With DFT-r2SCAN, we obtain for Ni-site In in amorphous Ni50Ta50 (arithmetic mean over sites) (remark: not checked against measurements; a learned potential made the glass; some hops end in hardly any well; only 1 site gave a value; sites were chosen for an easy hop of the host's atom) an Em into a neighbouring V_Ni of 2.96 eV.